Computed values

HSE06-D3(BJ)//r²SCAN+rVV10 run on otherwise hydrogen-covered (0001) face of 4H-SiC with bilayer steps, reaction SiH2Cl2(g) → SiH2Cl* + Cl* (dissociative adsorption) at two neighbouring atoms of a step's edge (bare C and bare C), slab model with a 2.62 nm² lateral cell (remark: not checked against measurements) finished: adsorption energy before reaction (negative if bound) = -0.49 eV, reaction energy (from the separated reactants to the product) = -2.09 eV
RPBE//r²SCAN+rVV10 run on HfO2(-111) (monoclinic phase, bare surface), ligand transfer O* + BBr3 → O-BBr2* + Br*, which hands Br to a top Hf atom (originally bonded to 6 O), periodic surface cell, 1.31 nm² in area (remark: not checked against measurements) finished: adsorption energy before reaction (negative if bound) = -1.48 eV, reaction energy (from the separated reactants to the product) = -1.44 eV
HSE06-D3(BJ)//r²SCAN+rVV10 run on (110)-oriented InP with a clean surface, etch step *InF + F2(g) → *InF-F + F (on 1 P) (F2 splitting its F-F bond; once the site has reacted with 1 F2), periodic surface cell, 1.47 nm² in area (remark: not checked against measurements) finished: adsorption energy before reaction (negative if bound) = -0.01 eV, reaction energy (from the separated reactants to the product) = -5.73 eV
HSE06-D3(BJ)//r²SCAN+rVV10 run on clean Si(001)-2×1, strained by +1.5% in its plane, reaction SiH4(g) → SiH3* + H* (dissociative adsorption) at the two atoms of one dimer (bare Si and bare Si), 2.44 nm² cell (remark: not checked against measurements) finished: adsorption energy before reaction (negative if bound) = -0.48 eV, reaction energy (from the separated reactants to the product) = -2.30 eV